Calculated properties

When (30-32)[1-210] STGB in hcp Hf is calculated with RPBE (remark: not checked against measurements; may depend on the cell's size), the ideal work of separation is 2.88 J m-2.